FrK$_2$Ag$_2$AuBi$_2$ (space group C2/m) was studied in GGA-PBEsol, where its hole eff. mass (directional harmonic avg.) equals 0.298 m_e, its shear modulus (VRH average) equals 11.17 GPa, its E$_{VRH}$ equals 28.24 GPa, its max. Γ phonon freq. (computed cell) equals 174.0 1/cm, its E$_{mix}$ (ref. FrK$_2$Au$_3$Bi$_2$ and FrK$_2$Ag$_3$Bi$_2$, both R$\bar{3}$m) equals -5.457 meV/atom and its ν (Hill average) equals 0.265.

Within HSE, a neutral missing antimony atom in Sr$_2$PtNSb (space group P4/mmm) (vs. pure elements, 30 atoms/cell) (remark: doubtful: it includes the strain energy of another functional's geometry) is found to have a defect formation enthalpy ΔH$_f$ of 1.21 eV.

Within GGA-PBEsol, Au3TaS4 (space group P-43m) (remark: doubtful) is found to have a static relative permittivity of 8.0.

A sheet of In4SeS3 was studied in GGA-PBEsol, where its hole eff. mass (directional harmonic avg.) equals 3.931 m_e.

Within DFT-LDA, scandium tin telluride (ScSnTe) (space group P4/nmm) is found to have a DOS within ~0.2 eV of E$_F$ of 0.496 states/eV per atom, a shear modulus (VRH average) of 42.75 GPa, an E$_{VRH}$ of 107.3 GPa, a stiffness matrix element C11 of 136.2 GPa, a stiffness matrix element C12 of 64.79 GPa and a stiffness matrix element C13 of 33.81 GPa.

Within r2SCAN+D3(BJ), silver replacing tantalum in TaS$_2$ (tantalum disulphide) (space group R$\bar{3}$m) (1/8 substitution) is found to have a substitutional energy of 4.16 eV.

the intermetallic Ti$_2$TaBi(110) surface (space group P4/mmm) (slab thickness = 4.9 Å) was studied in PBEsol+DMFT, where its maximum PM-phase persistent d-shell moment equals 0.380 μB, its largest equal-time local magnetic moment of any d shell equals 1.676 μB and its quasiparticle mass enhancement equals 1.234.

Within r2SCAN+SOC, the intermetallic ZrAgZn$_2$(110) surface (space group Fm$\bar{3}$m) (slab thickness = 9.0 Å) is found to have a DOS within ~0.2 eV of E$_F$ of 0.469 states/eV per atom.

Within r²SCAN, scandium replacing zirconium in intermetallic Zr$_4$RhCo (space group I422) (1/16 substitution) is found to have a DOS within ~0.4 eV of E$_F$ of 1.099 states/eV per atom.

The (100) surface of HgS (mercury(II) sulfide) (space group Pmn2$_1$) (slab thickness = 15.3 Å) was studied in HSEsol, where its electron affinity (EA) equals 4.43 eV.

Sc$_7$BCl$_{12}$ (space group R$\bar{3}$) was studied in r²SCAN, where its DOS within ~0.4 eV of E$_F$ equals 0.455 states/eV per atom.

A (111) film of TiAl3 (about 9 Å thick) was studied in v2-sregTM, where its work function Φ equals 4.43 eV.

A neutral Ga interstitial in YGa5Al (space group P4/mmm) (28-atom cell) was studied in DFT-LDA, where its DOS within ~0.4 eV of E$_F$ equals 0.391 states/eV per atom.

Within GGA-PBEsol, Hf substituting for W in WAs2 (space group C2/m) (1 in 12) is found to have a DOS within ~0.4 eV of E$_F$ of 0.404 states/eV per atom.

Indium replacing magnesium (14-fold site) in intermetallic Mg$_2$Au$_4$AgZn (space group P4/mmm) (1/8 substitution) was studied in GGA-PBEsol, where its substitutional energy equals 0.84 eV.

Within r²SCAN, Pb substituting for Sn in Pd9Sn2Bi (space group P4/mmm) (1 in 4) is found to have a DOS within ~0.4 eV of E$_F$ of 0.336 states/eV per atom.